Calculations on loss of one Cl atom from adsorbed SiCl2I2 to the surface, forming SiClI2* and Cl*, on Si-terminated TiSi2 (C54) (111) with rev-vdW-DF2 yield a Cl-Si bond length in the transition state (breaking bond) of 2.28 Å, an absolute value of the transition-state imaginary frequency, frozen slab of 84 1/cm, a total net Bader charge of the adsorbed species in the TS geometry of -0.38 e and a zero-point vibrational energy correction to the forward reaction barrier of -0.03 eV.